DFT results

compound  symmetry  case  method  plasma energy ħω_p from σ_1(ω) below 0.5 eV in dynamical mean-field theory [eV]
V4O9  #62  -  r2SCAN+DMFT at 600 K with no U on the anions, paramagnetic, from the conductivity under 0.5 eV  1.39
Mn3Fe2N3  #139  j: 1.2, double counting: fixed, bands: r2scan, kelvin: 600, wavelength: 5000  r2SCAN+DMFT at 600 K with J = 1.2 eV, no U on the anions and a fixed double counting, paramagnetic, from the conductivity under 0.5 eV  3.18
CeTiN2  Pnma  double counting: following, bands: r2scan, kelvin: 600, wavelength: 5000  r2SCAN+DMFT at 600 K with no U on the anions and no 4f levels on trivalent Ce, paramagnetic, from the conductivity under 0.5 eV  3.07
Fe4GaGeTe3  #164  double counting: fixed, bands: r2scan, kelvin: 600, wavelength: 5000  r2SCAN+DMFT at 600 K with no U on the anions and a fixed double counting, paramagnetic, from the conductivity under 0.5 eV  2.27